{"compound": "Li4Fe5Ti2O12", "space_group": "P21", "method": "r2SCAN+U", "net magnetic moment μ [μB/atom]": 0.00}
{"compound": "Sc32IrSb31", "space_group": "Im-3m, #229", "method": "DFT (r2SCAN)", "net magnetic moment μ [μB/atom]": 0.00}
{"compound": "Zr2Au3Al4", "space_group": "Cmce, #64", "method": "DFT (r2SCAN)", "net magnetic moment μ [μB/atom]": 0.00}
{"compound": "Y24Al7RuO48", "space_group": "P1", "method": "DFT (r2SCAN)", "net magnetic moment μ [μB/atom]": 0.04}
{"compound": "Sr6MgHf(BO3)6", "space_group": "R-3, #148", "method": "DFT (r2SCAN)", "net magnetic moment μ [μB/atom]": 0.00}
{"compound": "AgUF6", "space_group": "P4_2/mcm, #132", "method": "r2SCAN+rVV10", "remark": "the magnetic order is undecided", "net magnetic moment μ [μB/atom]": 0.00}
{"compound": "CaNi4Zn", "space_group": "Cmmm, #65", "method": "DFT (r2SCAN)", "net magnetic moment μ [μB/atom]": 0.00}
{"compound": "BaSrMgTeO6", "space_group": "F-43m, #216", "method": "DFT (r2SCAN)", "net magnetic moment μ [μB/atom]": 0.00}
{"compound": "Ba2Sr2As2O", "space_group": "I4/mmm, #139", "method": "r2SCAN+rVV10", "net magnetic moment μ [μB/atom]": 0.00}
{"compound": "PtIn15Se16S8", "space_group": "Cm, #8", "method": "r2SCAN+rVV10", "remark": "the magnetic order is undecided", "net magnetic moment μ [μB/atom]": 0.03}
{"compound": "PmCu3", "space_group": "P6_3/mmc, #194", "method": "DFT (r2SCAN)", "remark": "4f moments left out", "net magnetic moment μ [μB/atom]": 0.00}
{"compound": "Ba2N", "space_group": "R-3m, #166", "method": "DFT (r2SCAN)", "net magnetic moment μ [μB/atom]": 0.00}
{"compound": "AsTeSe4", "space_group": "C2/m, #12", "method": "r2SCAN+rVV10", "net magnetic moment μ [μB/atom]": 0.00}
{"compound": "Ba3Mn2O8", "space_group": "R-3m, #166", "method": "hybrid DFT (HSE06)", "net magnetic moment μ [μB/atom]": 0.00}
{"compound": "Be16Si16As16P15N", "space_group": "P1, #1", "method": "r2SCANh", "net magnetic moment μ [μB/atom]": 0.00}
{"compound": "Sr3Ru4Ge4", "space_group": "I-43m, #217", "method": "DFT (r2SCAN)", "net magnetic moment μ [μB/atom]": 0.00}